First-principles data

Compound	Case	Theory	Remark	Migration energy barrier for 3D percolation [eV]
BN	C migration by the interstitial mechanism, zinc-blende, charge 0	DFT-HSE06	In earlier runs, with structures that HSE06 relaxed itself, its barrier was 1.75 eV, so r2SCAN's may not suit this or the later methods; this method missed its lab check	1.89